{"formula": "Hf₂Zn", "sg": "I4/mmm", "xc": "r2SCAN+SOC", "remark": "doubtful: it includes the strain energy of another functional's geometry", "formation energy from the elements [eV atom⁻¹]": -0.20}
{"formula": "ordered Na₀.₇₅Li₀.₂₅AuBr₂", "sg": "R3̄m", "xc": "PBEsol", "formation energy from the elements [eV atom⁻¹]": -0.84}
{"formula": "CaC₂N₂S₂", "sg": "C2/c", "xc": "PBEsol+D3(BJ)", "formation energy from the elements [eV atom⁻¹]": -0.52}
{"formula": "MgSc2Se", "sg": "R-3m", "xc": "LDA", "remark": "doubtful: it includes the strain energy of another functional's geometry", "formation energy from the elements [eV atom⁻¹]": -0.80}
{"formula": "MgZnVO₄", "sg": "Imma", "xc": "r2SCAN", "formation energy from the elements [eV atom⁻¹]": -2.44}
{"formula": "Co₅Ag₃", "sg": "P3m1", "xc": "LAK", "remark": "doubtful: it includes the strain energy of another functional's geometry", "formation energy from the elements [eV atom⁻¹]": 0.32}
{"formula": "TiPt₇", "sg": "I4/mmm", "xc": "HSE06", "remark": "doubtful: it includes the strain energy of another functional's geometry", "formation energy from the elements [eV atom⁻¹]": -0.56}
{"formula": "VTe₃", "sg": "P2₁/m", "xc": "SevenNet-l3i5 (machine-learned potential)", "remark": "doubtful: it includes the strain energy of another functional's geometry", "formation energy from the elements [eV atom⁻¹]": -0.20}